First-principles data

Calculations on tetragonal Rb4HCl3 (110) [P4/mmm] (t_film = 9.7 Å) with HSE06@PBE yield a calculated E_gap of 3.79 eV.
With PBE, we obtain for orthorhombic ordered Zr0.25Ti1.75N (010) [Amm2] (t_film = 3.5 Å) a calculated E_gap of 0.00 eV.